monoclinic SnPtSe₄ (C2/m), point defect Bi_Se (next to 2 Pt and 1 Sn), site fraction 1/24 / optB88-vdW / substitution energy 0.87 eV
PuAl3 (Pm-3m), neutral Pu vacancy, 32-atom cell / AM05 (remark: not the ground state) / density of states within about 0.4 eV of the Fermi level 1.506 states/eV per atom / spin polarisation near the Fermi level 65.26 % / net spin moment of the cell 37.68 μB / largest spin moment on one atom 4.996 μB
tetragonal Rb₂KNbO₄ (I-42m), point defect Ca_K, site fraction 1/4 / DFT-PBEsol (remark: doubtful) / net spin moment of the cell 0.185 μB / largest spin moment on one atom 0.021 μB
orthorhombic Au₆Ag₂Ge (Cmmm), neutral point defect Au_Ag, cell size N_atoms = 27 / DFT-r2SCAN (remark: doubtful: the cells may differ in a second way, such as a distortion that only some of them made, so their differences needn't come from the stated change) / density of states within about 0.4 eV of the Fermi level 0.284 states/eV per atom
tetragonal Sc₅InAl₂ (I4/mcm), neutral point defect V_Sc (12-fold site), cell size N_atoms = 32 / WC / density of states within about 0.4 eV of the Fermi level 1.151 states/eV per atom
Na2MgIrO4 (P2/m), F substituting for O (6-fold site), 1 in 16 / DFT-HSE06 / density of states within about 0.4 eV of the Fermi level 0.006 states/eV per atom / net spin moment of the cell 3 μB / largest spin moment on one atom 0.607 μB
orthorhombic MgNiO₃ (Pnma), (100) surface, 5.1 Å slab / DFT-HSE06 (remark: doubtful: this k-mesh is coarse for a metal) / electron affinity 5.69 eV
bridgmanite (MgSiO₃), point defect In_Mg, site fraction 1/8 / DFT (LDA) (remark: doubtful: it includes the strain energy of another functional's geometry) / substitution energy 6.53 eV
tetragonal TlInF₃ (I4/mmm) / DFT-PBEsol / mean electron mass 0.76 electron masses
monoclinic NaLa₂TlTe₄ (P2/m), point defect Cd_Tl, site fraction 1/4 / DFT-r2SCAN (remark: doubtful) / net spin moment of the cell 1 μB
monoclinic GeAsSe (C2/m), isolated sheet, 1L / HSE06+D3 / computed smallest direct gap 1.600 eV
orthorhombic ScNiCu (Cmcm) / DFT-PBEsol / energy of formation -0.38 eV per atom
orthorhombic SrNi₂Si (Pmmn) / DFT-PBEsol / density of states within about 0.2 eV of the Fermi level 0.400 states/eV per atom / shear modulus (Hill average) 32.39 GPa / Young's modulus (Hill average) 85.25 GPa / Poisson's ratio (Hill average) 0.316 / longitudinal speed of sound in a polycrystal 4.731 km/s / transverse speed of sound in a polycrystal 2.454 km/s
tetragonal YIr₄Ga₆ (I-42m), (001) surface, 9.2 Å slab / HISS / work function 4.62 eV
tetragonal Ir₄Co₅ (I4/mmm) / HISS / net moment 1.24 μB per atom
monoclinic MnFeS₃ (P2₁/m), (110) surface, 11.2 Å slab / DFT-PBEsol (remark: doubtful) / mean distance to the nearest neighbour 2.174 Å / distance between the film's outermost nuclei 10.01 Å / shortest distance between two atoms 2.042 Å